DFT results

| compound | symmetry | case | functional | remark | result |
|---|---|---|---|---|---|
| LiLu2AgO4 | P-3m1 | (0001) surface, against: InP | band alignment (HSE06, as a correction to r2SCAN+rVV10) | - | barrier for electrons from InP by HSE06 at the most stable face 3.45 eV; barrier for holes from InP by HSE06 at the most stable face -0.77 eV; limiting barrier from InP by HSE06 -0.77 eV |
| Cs2AgYF6 | Fm-3m | (110) surface, against: InP | band alignment (HSE06, as a correction to r2SCAN+rVV10) | about 1.4 eV more on a face of like energy | barrier for electrons from InP by HSE06 at the most stable face 2.48 eV |
| KNa2NbS4 | P-421c | (101) surface, against: InP | band alignment (HSE06, as a correction to r2SCAN+rVV10) | about 1.8 eV less on a face of like energy | barrier for electrons from InP by HSE06 at the most stable face 2.23 eV |
| NaLiTe | Pnma, #62 | (100) slab, against: InP | band alignment (HSE06, as a correction to r2SCAN+rVV10) | about 0.9 eV less on a face of like energy | barrier for electrons from InP by HSE06 at the most stable face 3.53 eV |
| NaAgSc2O4 | P-3m1, #164 | (01-12) slab, against: InP | band alignment (HSE06, as a correction to r2SCAN+rVV10) | - | barrier for electrons from InP by HSE06 at the most stable face 2.68 eV; barrier for holes from InP by HSE06 at the most stable face 0.11 eV; limiting barrier from InP by HSE06 0.11 eV |